* AgPbCl3 in Pm: TASK (remark: doubtful) hole eff. mass (directional harmonic avg.) 1.474 m_0